Simulation summary

| Crystal | System | Theory | Remark | net Bader charge of the indium atom under attack [e] | net Bader charge on the departing O [e] |
|---|---|---|---|---|---|
| a-In2O3 | reaction In-O + H2 → In-H + H-O of one molecule with one In-O bond, at one 2.11 Å bond picked for a low transition state, with the attacked In bonded to 5 O, and the leaving O to 4 In at angles of 105°, 109° and 121° to the bond, before the molecule comes | r2SCAN+rVV10 | a learned potential made the glass | 1.88 | -1.28 |